{"compound": "bare W(110) surface", "system": "reaction CCTBA → CO* + C11H10Co2O5* (dissociative adsorption), surface supercell of 1.13 nm²", "method": "RPBE//r2SCAN+rVV10", "remark": "not checked against measurements", "reaction energy (from the separated reactants to the product) [eV]": -2.08, "reaction energy (from the separated reactants to the product, at the best site found) [eV]": -4.17}